{"formula": "Cd2YAsO6", "sg": "R3", "xc": "r2SCAN", "hole mass (harmonic mean over directions) [m_e]": 2.797}